Cd6Ni [R-3, no. 148] by HSE06 -> calculated Eg 0.00 eV
Mg2SiSnSr2 [P2_1/m, no. 11], on the lattice of Sr2Mg2SiGe by HSE06 -> calculated Eg 0.00 eV
BaKLaS3 [Cmcm, no. 63], on the lattice of BaLaAgS3 by B3LYP -> calculated Eg 2.69 eV
B2 CaHg by HSE06 -> calculated Eg 0.00 eV [measured: band gap 0 eV (B2 (CsCl type), a metal, no gap)]